Simulation summary

MnFe5Pt6 in Cmmm, on the lattice of MnFe5Ni6 by r2SCAN meta-GGA (remark: doubtful) -> bulk modulus 517 GPa